With MVS, we obtain for LuPt₅P (P4/mmm) a density of electronic states g(E) within roughly 0.4 eV on either side of the Fermi level of 0.220 states/eV per atom. Calculations on CaV₂O₆(110) surface (C2/c) (14.0 Å thick film) with PBEsol yield an ionization energy of 6.85 eV. Calculations on Si-site Bi (Bi(Si)) in Ti₃SiO₈ (P2/m) (1 of 4 replaced) with DD-RSH-CAM (remark: doubtful) yield a calculated largest Eg near the Fermi energy of 1.638 eV. With HSE06, we obtain for InGaAl₄P₂As₄ (C2/m) a density of electronic states g(E) within roughly 0.4 eV on either side of the Fermi level of 0.289 states/eV per atom.